Computed values

crystal	theory	atomic volume [Å³ per atom]
MAX-phase Cr2AlC	DFT-r2SCAN	10.9